DFT results

Ga5AlSb3P3 (No. 8) by PBE+D3(BJ) (remark: doubtful: it includes the strain energy of another functional's geometry) -> enthalpy of mixing ΔH_mix from the Cm end members Ga5AlSb6 and Ga5AlP6 41.39 meV atom⁻¹